Simulation summary

Task: estimate the HSE result for AgHg2BSe4 (I-4).
Answer: calculated minimum vertical band gap 0.657 eV

Q: What does HLE17 give for GaBP2 (R3m)?
A: The calculated minimum vertical band gap is 1.634 eV.